Simulation summary

Compound	System	Functional	Remark	Thermodynamic (+2/0) level measured downwards from the conduction band minimum, with the site optimized separately for each charge state [eV]
low-density amorphous InGaZnO4 (4.75 g/cm³) with an O vacancy	number of atoms: 168, sample index: 4	r²SCAN	a learned potential made the glass; not checked against measurements; the RPA puts such levels lower in energy; corrected for the glass's own relaxation	-0.04